Calculated properties

compound & system & method & remark & d$_{min}$(O–Al) [Å] & largest bonded O–Al distance [Å] & surface–adsorbate O–Si bond length [Å] & acceptor···H separation in the H bond accepted from O–H [Å] \\
\hline
hydroxylated α-Al$_{2}$O$_{3}$(0001) (15.3 bridging OH/nm²) & surface O atom (bonded to 2 Al, and to Si of the adsorbate; accepting an H bond from O; 0.1 Å above the adsorbate-free surface's top heavy atom) beside the adsorbed product of the step O-H* + Si(OEt)4 → O-Si(OEt)3* + EtOH, surface concentration Γ = 0.73 nm⁻² & r2SCAN+rVV10 & the product may have lower forms & 1.86 & 2.06 & 1.61 & 2.25 \\